1. Nd/Al co-doped SrTiO3 perovskite (4 Nd replacing Sr and 4 Al replacing Ti per 8 f.u.), one SQS, relaxed to zero stress, SG Cc, axes pseudocubic with a ≤ b ≤ c, single-domain state at 0 K, constant-strain: r2SCAN+rVV10 with PBEsol's Born charges and ε∞ (remark: this method missed its lab check; omits the quantum motion that keeps real SrTiO3 non-polar) lowest principal static permittivity 35.6, middle principal static permittivity 38.8, highest principal static permittivity 49.4
2. free-standing (001) slab of antipolar orthorhombic (Pbca) Hf0.5Zr0.5O2 with 6 cation layers, indexed on a 10.0 × 5.2 × 5.1 Å cell, Hf and Zr in alternate planes, bare, doped with 1 Ti for Hf per 53 Å² cell, dopants in the outermost cation layer: LDA on r2SCAN+rVV10 geometries (remark: not checked against measurements) solution energy (taking up rutile TiO2 and giving off monoclinic HfO2) -0.564 eV per Ti, change on doping in the vacuum-level step (face near the dopants minus far face) 0.08 eV
3. β-trisilicon tetranitride, Bi atom occupying a Si lattice site (Bi_Si), charge -2, spin 1/2, about Cs symmetry, nucleus: Si with 4 N at 1.71 to 1.74 Å, 5.66 Å from the atom with the most spin, mean of 2 alike: DD-PBE0 on HSE06 geometries net spin on the atom (in its Voronoi cell) 0.001 electrons
4. amorphous phase of In-Ga-Zn-O with 2:1:2 cation stoichiometry, In atom (with a share of the trapped electrons; neighbours O at 2.19, 2.22, 2.40 and 2.44 Å; nearest metal Zn at 2.94 Å; 1.94 Å from the defect) at an O vacancy with one H 2.2 Å away (charge -1; as H on metal; the missing O was bonded to 1 In and 3 Zn; the metals nearest to the vacant site are Zn at 1.5 Å, In at 1.9 Å, Zn at 2.4 Å, Zn at 2.5 Å and Zn at 3.7 Å): DFT (r2SCAN) (remark: such values missed their lab check, which had only other elements; a learned potential made the glass; metals trap two of the electrons, and in HSE06 such forms are almost never as stable as charge +1) quadrupole coupling C_Q of ¹¹⁵In -250 MHz, field-gradient asymmetry η 0.62
5. SrF2 bulk phase [Fm-3m], etch reaction SrF2(s) + CO(g) → SrF2(CO)(g): r2SCAN+rVV10 overall reaction energy per atom removed 4.29 eV
6. amorphous phase of In-Ga-Zn-O with 1:3:2 cation stoichiometry, O atom (bonded to 1 In, 1 Ga and 1 Zn; 1.80 Å from the defect) at interstitial H (charge +1; as a hydroxyl; nearest metals Zn at 2.3 Å, In at 2.6 Å, Ga at 2.8 Å, Zn at 2.9 Å and Ga at 2.9 Å): DFT (r2SCAN) (remark: not checked against measurements; a learned potential made the glass; includes a lasting rearrangement of the glass; without the cell's charged background, about 0.2 eV higher per unit of positive charge; with the core hole its sign may differ) initial-state O 1s binding-energy shift (relative to its element's mean in the defect-free film) -0.10 eV, initial-state O 1s binding-energy shift (relative to the same atom without the defect) 0.12 eV
7. clean Ta-terminated θ-TaN(0001), ordered monolayer of the phosphonic acid C8H19O3P (R-PO(OH)2 → RPO3H* + ½ H2, R = octyl), 3.84 molecules/nm², 2 per cell: BEEF-vdW on rev-vdW-DF2 geometries (remark: this kind of calculation missed its lab check; such changes were mostly too negative; a head's P has sunk onto the metal, so it's no plain phosphonate; a packing that reacted further is lower, so the layer may not last; a proton has passed between the heads, so the equation gives their average form) change in work function on coating -2.03 eV
8. gaseous SF4, name: sulfur tetrafluoride: G0W0@ωB97X-D3(BJ)//ωB97X-D3(BJ) (remark: not checked against measurements) binding energy of occupied level 7 (counted from the highest, with levels of like energy grouped) 20.3 eV, binding energy of occupied level 8 (counted from the highest, with levels of like energy grouped) 20.7 eV, binding energy of occupied level 9 (counted from the highest, with levels of like energy grouped) 21.3 eV, binding energy of occupied level 10 (counted from the highest, with levels of like energy grouped) 25.7 eV, binding energy of occupied level 11 (counted from the highest, with levels of like energy grouped) 37.7 eV, binding energy of occupied level 12 (counted from the highest, with levels of like energy grouped) 39.8 eV
9. SiH(CH3)3* → Si(CH3)3* + H* step on iridium(111) carrying 2.5 preadsorbed N,N'-dimethylacetamidinate (Me-amd) ligands per nm², 1.61 nm² cell, Me-amd: N,N'-dimethylacetamidinate: RPBE//rev-vdW-DF2 (remark: the path may rise further; only an estimate, as no saddle converged) energy of the transition state relative to the gas-phase reactant 0.55 eV
10. h-boron nitride, O–O complex (O_N–O_N), at the measured lattice, charge -1, spin 1/2, about C1 symmetry, nucleus: N with 3 B at 1.40 to 1.45 Å, 2.39 Å from the atom with the most spin: hybrid DFT (HSE06) (remark: the sign means little, as η is near 1) quadrupole coupling eQVzz/h of ¹⁴N -0.58 MHz, field-gradient asymmetry η 0.99
11. Si0.5Ge0.5(100)-(2×1) bearing one H on each dimer atom, following adsorption of 3.3 HCl per square nanometre, removal of one surface atom as GeCl4(g), simulation cell with a 1.23 nm² cross-section parallel to the surface: HSE06//r2SCAN+rVV10 (remark: not checked against measurements; a rebuilt layer, which a real surface needn't reach; an upper bound; one random arrangement of the alloy) removal energy (at the easiest site found, with any ligands taken from the surface) 3.61 eV
12. porous organosilica glass (SiCOH) with Me/Si = 2/3 (simulation cell: Si27C18O45H54), reaction Si-CH3 + CH3OH → Si-OCH3 + CH4 of one molecule with one Si-CH3 bond, unreacted host alone, ahead of attack on Si (linked to 3 O, 1 C) with C leaving (linked to 3 H, 1 Si, at 110°/110°/112° to the bond), for one representative linkage of 1.83 Å: r2SCAN+rVV10 (remark: the glass is a bond-switching model) Bader charge of the attacked Si 3.16 e, Bader charge of the leaving C -0.74 e
13. hydroxylated monoclinic HfO2(-111) with terminal and bridging OH densities of 2.3 and 2.3 nm⁻² respectively, band of the symmetric N-C stretch of CH3 bonded to N (one mode per cell) at the reacting site after the step O-H* + SiMe2(NMe2)2 → O-SiMe2(NMe2)* + HNMe2, cell covering 1.3 square nanometres: rev-vdW-DF2 (remark: not checked against measurements; the product may have lower forms) infrared intensity (per cell, field normal to the surface) 16 km/mol
14. cobalt metal [P63/mmc, No. 194], free-standing (0001) slab, 3.96 nm thick,, 20-atomic-layer film with current flowing along [11-20] at 300 K: DFT-PBEsol (remark: not checked against measurements) ballistic conductance per width 57.4 G₀/nm, ballistic conductance per cross-sectional area 1.12 ×10¹⁵ S/m², ratio to the bulk's ballistic conductance per area 1.01, ratio to the bulk's conductivity (at the same constant relaxation time) 0.997, share of the ballistic conductance in the majority spin channel 44 %
15. an O vacancy with added 2 H near the interface of monoclinic HfO2(001) on amorphous SiO2, 2.0 Å into the amorphous SiO2 from interface 1: DFT (r2SCAN) (remark: one site in one model; the passivant doesn't stay bonded at the defect; not checked against measurements) binding energy (positive if bound) relative to 2 free H atoms (Fermi level at the VBM of monoclinic HfO2) 8.18 eV
16. decomposition of SiHCl3* to SiHCl2* + Cl* over silicon-terminated NbSi2(10-12) with preadsorbed fluorine (11.7 atoms/nm²), 1.53 nm² of surface per periodic cell: r2SCAN+rVV10//rev-vdW-DF2 (remark: the same calculation in rev-vdW-DF2 missed its lab check on clean surfaces' barriers; the surface itself rearranges; the layer rearranges into a lower form than its reference; the layer has a lower arrangement that the search missed; the barrier may be too high, as the path starts above the reactants' lowest state; counts from the reactant's rearranged layer; the top may be too high, as its layer is in a higher form than the reactant's; may include a further rebuilding of the surface) activation barrier from the adsorbed reactant 1.71 eV